Simulation summary

gaseous SiCl(CH3)2(NHNH2)
functional: ωB97X-D3(BJ)
dipole moment: 1.94 D

isolated neutral Mo–Hg atom pair, μ < 0 if Hg is δ−, lowest-energy electronic solution found
functional: scalar-relativistic r2SCAN
dipole moment at a separation of 0.9 Å: -0.16 D
dipole moment at a separation of 1 Å: -3.95 D
dipole moment at a separation of 1.1 Å: -4.25 D
dipole moment at a separation of 1.2 Å: -4.56 D
dipole moment at a separation of 1.3 Å: -1.27 D
dipole moment at a separation of 1.4 Å: -1.22 D

gaseous InMe3(NCMe), name: (acetonitrile)trimethylindium
functional: ωB97M-V without VV10//ωB97X-D3(BJ)
dipole moment: 6.87 D

gaseous [Ca(OiPr)2]2
functional: PBE0-D3(BJ)
dipole moment: 8.73 D
energy of the highest occupied molecular orbital: -5.73 eV
calculated frontier orbital energy gap: 4.36 eV
ZPE: 1022.8 kJ/mol
S° at T = 298 K: 738 J/(mol K)
wavenumber of the strongest IR-active mode in the harmonic approximation: 1191 cm^-1